Crystal & Space group & Method & Incompressibility [GPa] \\
\hline
Co3Ni & Pm-3m, #221 & r2SCAN & 213 \\
Pd3Se & Cmcm, #63 & r2SCAN & 112 \\
C2La2LiO12V3 & P-1, #2 & r2SCAN & 86 \\
B6O18SnSr7 & R-3, #148 & r2SCAN & 69 \\